Calculated properties

MACE-MPA-0+D3(BJ) (machine-learned potential) predicts that UAs2O6 (C2/m, No. 12) has a Debye temperature from elastic constants of 287.5 K. PET-OMAD-S (machine-learned potential) gives RhLiZnGa (Pm) (1 + 1 superlattice) a Debye temperature from elastic constants of 348.3 K. PET-MAD-S 1.6 (machine-learned potential) gives PtRuMo2Si2 (Pmc21, No. 26) ((1,1) superlattice) a Debye temperature from elastic constants of 380.1 K. PET-OMAD-S (machine-learned potential) gives InCdZr6 (Pm-3, No. 200) ((1,1) superlattice) a Debye temperature from elastic constants of 271.9 K. PBEsol gives Ni4MoV (Pmmn, No. 59) ((2,2) superlattice) a Debye temperature from elastic constants of 499.4 K. PET-OMat-S (machine-learned potential) gives ordered NiZn0.5Hg0.5Ga (Pmmm, No. 47) ((1,1) superlattice) a Debye temperature from elastic constants of 251.2 K. MACE-MPA-0 (machine-learned potential) gives Pt2B (Pnnm, No. 58) a Debye temperature from elastic constants of 248.0 K. LDA gives TaFe2Ni2Zn (Imm2) (1 + 1 superlattice) (remark: doubtful) a Debye temperature from elastic constants of 439.3 K. PBEsol predicts that Mg2Ag2AsP (P4mm) (1 + 1 superlattice) has a Debye temperature from elastic constants of 299.6 K. HSE06 predicts that MnCrTi (I4mm, No. 107) has a Debye temperature from elastic constants of 607.1 K. PET-MAD-S 1.6 (machine-learned potential) predicts that ordered LaZn0.5Cd0.5Si (Imm2, No. 44) ((1,1) superlattice) has a Debye temperature from elastic constants of 279.9 K. MACE-MPA-0 (machine-learned potential) gives Ga2AlIr2YLa (Cm, No. 8) ((1,1) superlattice) a Debye temperature from elastic constants of 256.5 K. MACE-MPA-0 (machine-learned potential) predicts that SnCdPb2Se2S2 (Pm, No. 6) ((1,1) superlattice) has a Debye temperature from elastic constants of 180.9 K. MACE-MPA-0 (machine-learned potential) gives TiRbKCl5 (Pmmm, No. 47) ((1,1) superlattice) a Debye temperature from elastic constants of 157.6 K. PET-OMat-S (machine-learned potential) gives WReLi4S6 (R-3, No. 148) ((1,1) superlattice) a Debye temperature from elastic constants of 436.9 K. PET-OMat-S (machine-learned potential) predicts that BiFe2Sr2AsN (Cm, No. 8) ((1,1) superlattice) (remark: not the ground state) has a Debye temperature from elastic constants of 248.9 K.